First-principles data

Crystal & Symmetry & System & Functional & Result \\
\hline
TlScS$_{2}$ & P6$_{3}$/mmc, no. 194 & for T = 300 K & DFT-r2SCAN & median speed of heat-carrying phonons along the highest-κ direction 2.0 km/s; median lifetime of heat-carrying phonons along the direction of highest thermal conductivity 1.7 ps \\
post-perovskite magnesium metagermanate & Cmcm, no. 63 & for T = 300 K & DFT-r2SCAN & median speed of heat-carrying phonons along the highest-κ direction 4.3 km/s; median lifetime of heat-carrying phonons along the direction of highest thermal conductivity 0.92 ps \\
LiLa$_{2}$VO$_{6}$ & P-1, no. 2 & for T = 300 K & DFT-r2SCAN & κ-weighted median phonon group velocity for transport along the least conductive direction 2.0 km/s; median lifetime of heat-carrying phonons along the direction of lowest thermal conductivity 11 ps \\
RbCr$_{5}$S$_{8}$ & C2/m, no. 12 & for T = 300 K & DFT-r2SCAN & median speed of heat-carrying phonons along the highest-κ direction 2.2 km/s; median lifetime of heat-carrying phonons along the direction of highest thermal conductivity 5.7 ps \\
ordered W$_{0.75}$Mo$_{0.25}$S$_{2}$ & P-6m2, no. 187 & for T = 600 K & r2SCAN+rVV10 & κ-weighted median phonon group velocity for transport along the least conductive direction 1.4 km/s; median lifetime of heat-carrying phonons along the direction of lowest thermal conductivity 82 ps \\
Tl$_{3}$Sc$_{3}$PaS$_{8}$ & R-3m, no. 166 & for T = 600 K & r2SCAN+rVV10 & median speed of heat-carrying phonons along the highest-κ direction 1.3 km/s; median lifetime of heat-carrying phonons along the direction of highest thermal conductivity 1.7 ps \\
RbBe$_{2}$PH$_{2}$ & Cmcm, no. 63 & for T = 300 K & DFT-r2SCAN & median speed of heat-carrying phonons along the highest-κ direction 3.9 km/s; median lifetime of heat-carrying phonons along the direction of highest thermal conductivity 2.5 ps \\
YTeF & P4/nmm, no. 129 & for T = 300 K & r2SCAN+rVV10 & median speed of heat-carrying phonons along the highest-κ direction 2.1 km/s; median lifetime of heat-carrying phonons along the direction of highest thermal conductivity 2.9 ps \\
CaHBr & P4/nmm & at 600 K & r2SCAN+rVV10 & median speed of heat-carrying phonons along the highest-κ direction 2.0 km/s; median lifetime of heat-carrying phonons along the direction of highest thermal conductivity 2.8 ps \\
Zn$_{2}$VO$_{4}$ & C2/m, no. 12 & for T = 300 K & r2SCAN+U & median speed of heat-carrying phonons along the highest-κ direction 2.8 km/s; median lifetime of heat-carrying phonons along the direction of highest thermal conductivity 1.4 ps \\
orthorhombic GeS2 & Fdd2 & at 600 K & r2SCAN+rVV10 & median speed of heat-carrying phonons along the highest-κ direction 1.3 km/s; median lifetime of heat-carrying phonons along the direction of highest thermal conductivity 1.7 ps \\
MnP2O8 & C2/c & at 300 K & r2SCAN+U & κ-weighted median phonon group velocity for transport along the least conductive direction 2.6 km/s; median lifetime of heat-carrying phonons along the direction of lowest thermal conductivity 14 ps \\
Sr$_{2}$Fe$_{2}$OSe$_{2}$F$_{2}$ & I4/mmm, no. 139 & for T = 300 K & DFT-r2SCAN & κ-weighted median phonon group velocity for transport along the least conductive direction 1.7 km/s; median lifetime of heat-carrying phonons along the direction of lowest thermal conductivity 6.2 ps \\
SrTiSi$_{2}$O$_{7}$ & Cmcm, no. 63 & for T = 600 K & DFT-r2SCAN & median speed of heat-carrying phonons along the highest-κ direction 2.7 km/s; median lifetime of heat-carrying phonons along the direction of highest thermal conductivity 0.47 ps \\
PdSiSeS$_{2}$ & C2/m, no. 12 & for T = 600 K & r2SCAN+rVV10 & κ-weighted median phonon group velocity for transport along the least conductive direction 1.2 km/s; median lifetime of heat-carrying phonons along the direction of lowest thermal conductivity 12 ps \\
h-BN & P63/mmc & at 300 K & r2SCAN+rVV10 & median speed of heat-carrying phonons along the highest-κ direction 9.9 km/s; median lifetime of heat-carrying phonons along the direction of highest thermal conductivity 7.5 ps \\
ScHBrCl & P63mc & at 600 K & r2SCAN+rVV10 & median speed of heat-carrying phonons along the highest-κ direction 2.6 km/s; median lifetime of heat-carrying phonons along the direction of highest thermal conductivity 4.3 ps \\
Al$_{2}$Si$_{4}$O$_{10}$(O$_{2}$) & P-1, no. 2 & for T = 300 K & r2SCAN+rVV10 & κ-weighted median phonon group velocity for transport along the least conductive direction 2.0 km/s; median lifetime of heat-carrying phonons along the direction of lowest thermal conductivity 33 ps \\
discandium carbide & P-3m1, no. 164 & for T = 300 K & DFT-r2SCAN & κ-weighted median phonon group velocity for transport along the least conductive direction 4.4 km/s; median lifetime of heat-carrying phonons along the direction of lowest thermal conductivity 36 ps \\
ZrCuSiAs-type LaMnAsO & P4/nmm & at 600 K & DFT-r2SCAN & median speed of heat-carrying phonons along the highest-κ direction 1.8 km/s; median lifetime of heat-carrying phonons along the direction of highest thermal conductivity 6.6 ps \\
CaLuO(BO$_{3}$) & Pnma, no. 62 & for T = 600 K & DFT-r2SCAN & κ-weighted median phonon group velocity for transport along the least conductive direction 2.3 km/s; median lifetime of heat-carrying phonons along the direction of lowest thermal conductivity 3.5 ps \\
aluminum selenide & Imm2, no. 44 & for T = 600 K & r2SCAN+rVV10 & κ-weighted median phonon group velocity for transport along the least conductive direction 1.5 km/s; median lifetime of heat-carrying phonons along the direction of lowest thermal conductivity 12 ps \\
O3-potassium chromium disulfide & - & for T = 600 K & DFT-r2SCAN & median speed of heat-carrying phonons along the highest-κ direction 2.3 km/s; median lifetime of heat-carrying phonons along the direction of highest thermal conductivity 3.0 ps \\
edgarbaileyite (Hg$_{6}$Si$_{2}$O$_{7}$) & - & for T = 300 K & DFT-r2SCAN & κ-weighted median phonon group velocity for transport along the least conductive direction 0.91 km/s; median lifetime of heat-carrying phonons along the direction of lowest thermal conductivity 9.7 ps \\